Calculated properties

compound & symmetry & case & method & calculated band gap [eV] \\
\hline
BiThTe & P4/nmm, No. 129 & - & r2SCAN & 0.0 \\
MgCd & P-6m2 & no spin & r2SCAN & 0.0 \\